Computed values

| compound | space group | theory | remark | mixing energy relative to BaPbOsO6 and BaSnOsO6 in the P312 structure [meV per atom] |
|---|---|---|---|---|
| Os2PbSnBa2O12 | C2, monoclinic | vdW-DF2 | doubtful: it includes the strain energy of another functional's geometry | 0.338 |